Computed values

| Crystal | Space group | System | Theory | Remark | Result | observed |
|---|---|---|---|---|---|---|
| B₆N₅As | No. 8 | - | GFN1-xTB (tight binding) | - | frequency of the lowest Γ-point optical mode (negative values denote imaginary frequencies) 200.2 cm-1 | - |
| Li6TaNbO16 | C2 | - | SevenNet-l3i5 (machine-learned potential) | - | frequency of the lowest Γ-point optical mode (negative values denote imaginary frequencies) -57.44 cm-1 | - |
| MgCo₃O₄ | No. 38 | - | MACE-MPA-0 (machine-learned potential) | not the ground state | frequency of the lowest Γ-point optical mode (negative values denote imaginary frequencies) 25.59 cm-1 | - |
| In₄Al₂N₃P₃ | No. 8 | - | PET-OMat-S (machine-learned potential) | - | frequency of the lowest Γ-point optical mode (negative values denote imaginary frequencies) 72.37 cm-1 | - |
| wurtzite cadmium selenide | No. 186 | - | GGA-PBE | - | frequency of the lowest Γ-point optical mode (negative values denote imaginary frequencies) 34.61 cm-1 | - |
| Y4GaN5 | R-3m | - | PET-MAD-S 1.6 (machine-learned potential) | - | frequency of the lowest Γ-point optical mode (negative values denote imaginary frequencies) 60.45 cm-1 | - |
| CaSrRu₂O₆ | No. 225 | - | MACE-MPA-0 (machine-learned potential) | - | frequency of the lowest Γ-point optical mode (negative values denote imaginary frequencies) -230.0 cm-1 | - |
| Al3P2As | P3m1 | - | GGA-PBE | - | frequency of the lowest Γ-point optical mode (negative values denote imaginary frequencies) 78.60 cm-1; average high-frequency dielectric constant 8.572 | - |
| Sn₂Ge₃Si₇ | No. 8 | - | GFN1-xTB (tight binding) | - | frequency of the lowest Γ-point optical mode (negative values denote imaginary frequencies) -27.66 cm-1 | - |
| Ru₃Co₃Al₂ | No. 187 | - | SevenNet-l3i5 (machine-learned potential) | - | frequency of the lowest Γ-point optical mode (negative values denote imaginary frequencies) 41.80 cm-1 | - |
| In5Te3S2 | I4/mmm | - | PET-MAD-S 1.6 (machine-learned potential) | - | frequency of the lowest Γ-point optical mode (negative values denote imaginary frequencies) -63.16 cm-1 | - |
| GaAlN₂ | No. 160 | ε_biax = +1% in the (112̄0) plane | PET-MAD-S 1.6 (machine-learned potential) | - | frequency of the lowest Γ-point optical mode (negative values denote imaginary frequencies) 186.6 cm-1 | - |
| FePtSi4 | R-3m | - | PET-OMat-S (machine-learned potential) | - | frequency of the lowest Γ-point optical mode (negative values denote imaginary frequencies) 75.11 cm-1 | - |
| NiBr2 | R-3m | +2.4% biaxial strain in the (0001) plane | vdW-DF-C09 | doubtful: differences from other cells or methods may come from unequal k-meshes, smearings or other settings | frequency of the lowest Γ-point optical mode (negative values denote imaginary frequencies) 110.2 cm-1 | - |
| Pt3CoGeSi3 | Pm | - | MACE-MPA-0 (machine-learned potential) | - | frequency of the lowest Γ-point optical mode (negative values denote imaginary frequencies) 44.79 cm-1 | - |
| SrCaF4 | P4/nmm | - | PET-MAD-S 1.6 (machine-learned potential) | - | frequency of the lowest Γ-point optical mode (negative values denote imaginary frequencies) 82.47 cm-1 | - |
| In₂PSb | No. 156 | - | DFT-LDA | - | frequency of the lowest Γ-point optical mode (negative values denote imaginary frequencies) 34.69 cm-1 | - |
| graphite (carbon) | No. 194 | +1.12% [11̄00]/[112̄0] shear strain | vdW-DF-cx | - | frequency of the lowest Γ-point optical mode (negative values denote imaginary frequencies) 53.03 cm-1 | - |
| Ge₃STe₂ | No. 139 | - | DFT-LDA | - | frequency of the lowest Γ-point optical mode (negative values denote imaginary frequencies) -132.9 cm-1 | - |
| SrNbO₃ | No. 221 | - | SevenNet-0 (machine-learned potential) | - | frequency of the lowest Γ-point optical mode (negative values denote imaginary frequencies) 82.66 cm-1 | - |
| LiC | No. 71 | (001) in-plane biaxial strain of +2%, no out-of-plane cell relaxation | GGA-PBE | - | frequency of the lowest Γ-point optical mode (negative values denote imaginary frequencies) 275.8 cm-1 | - |
| SiGe | P21/m | +2% biaxial strain in the (001) plane, other dimensions held | GGA-PBEsol | - | frequency of the lowest Γ-point optical mode (negative values denote imaginary frequencies) 81.59 cm-1 | - |
| alpha′-Ag₃In | - | - | r2SCAN meta-GGA | - | frequency of the lowest Γ-point optical mode (negative values denote imaginary frequencies) 89.57 cm-1 | - |
| TlPbI3 | Pm-3m | - | GGA-PBE | - | frequency of the lowest Γ-point optical mode (negative values denote imaginary frequencies) -37.20 cm-1 | - |
| NaAsNI | No. 160 | - | PET-MAD-S 1.6 (machine-learned potential) | - | frequency of the lowest Γ-point optical mode (negative values denote imaginary frequencies) -129.7 cm-1 | - |
| TiTa₂WCo₈ | No. 156 | - | MACE-MPA-0 (machine-learned potential) | - | frequency of the lowest Γ-point optical mode (negative values denote imaginary frequencies) 71.16 cm-1 | - |
| Sr₂ZrHfO₆ | No. 123 | - | GGA-PBE | - | frequency of the lowest Γ-point optical mode (negative values denote imaginary frequencies) -155.0 cm-1; average high-frequency dielectric constant 4.474; orientationally averaged refractive index in the long-wavelength limit 2.115; birefringence (ne − no) 0.001 | - |
| CuFeOTe | P3m1 | - | CHGNet 0.3.0 (machine-learned potential) | not the ground state | frequency of the lowest Γ-point optical mode (negative values denote imaginary frequencies) 39.22 cm-1 | - |
| Li₄WO₄ | No. 87 | - | PET-OMat-S (machine-learned potential) | - | frequency of the lowest Γ-point optical mode (negative values denote imaginary frequencies) 188.0 cm-1 | - |
| GaAlAsSb | R3m | +0.8% biaxial strain in the (0001) plane | PET-OMAD-S (machine-learned potential) | - | frequency of the lowest Γ-point optical mode (negative values denote imaginary frequencies) 53.62 cm-1 | - |
| calcite calcium carbonate | - | - | GGA-PBEsol | - | frequency of the lowest Γ-point optical mode (negative values denote imaginary frequencies) 98.33 cm-1; average high-frequency dielectric constant 2.794; orientationally averaged refractive index in the long-wavelength limit 1.671; birefringence (ne − no) -0.192 | electronic permittivity 2.182 (calcite, along c, extrapolated from visible refractive index, refractive index dispersion), refractive index 1.59 (293 K, average value), size of the birefringence 0.17 (calcite, visible) |
| Sr2PdMgO4 | P4/mmm | - | SevenNet-0 (machine-learned potential) | - | frequency of the lowest Γ-point optical mode (negative values denote imaginary frequencies) -111.7 cm-1 | - |